Task: estimate the PET-OMAD-S (machine-learned potential) result for Sc2OSeTe in #160.
Answer: volume 19.0 Å^3/atom

Q: What does PBE give for NiRu(110) surface in #123 (thickness t = 12.8 Å)?
A: The WF is 4.87 eV.